First-principles data

Calculations on Ag6CuNiIn4 (Cm) with DFT-HSE06 yield an energy relative to the composition-weighted average of Ag3CuIn2 and Ag3NiIn2 in their Amm2 forms of 0.413 meV/atom.